Simulation summary

LDA + Landauer transport predicts that Mn-for-Al substitution at the Σ3 (112)[1-10] STGB of L1₂-ordered Al<sub>3</sub>Sc (solute coverage 0.61 atoms/nm²) (remark: the same calculation in r2SCAN missed its lab check on pure metals' clean boundaries; what a magnetic solute adds depends strongly on the functional; may not be converged) has a spin-up channel area-specific resistance of 3.72 fΩ m² and an AR_↓ of 3.55 fΩ m².